Simulation summary

alpha-tin monosulfide, rhodium on the tin site, 1 out of 16 | r2SCAN+rVV10 | substitution energy 1.32 eV
Mg<sub>2</sub>Pd<sub>3</sub>As<sub>2</sub> in C2/m, monoclinic, neutral arsenic-site vacancy, 28-atom simulation cell | HSE06 | density of states within about 0.4 eV of the Fermi level 0.300 states/eV per atom
In<sub>4</sub>AlAs<sub>2</sub>Sb<sub>3</sub> (100) surface in Imm2, orthorhombic, 8.9 Å slab | N12-SX | calculated band gap 1.31 eV
Ba<sub>4</sub>Sr<sub>8</sub>Mg<sub>3</sub>In in I4mm, tetragonal | r²SCAN | volume 48.7 Å³ per atom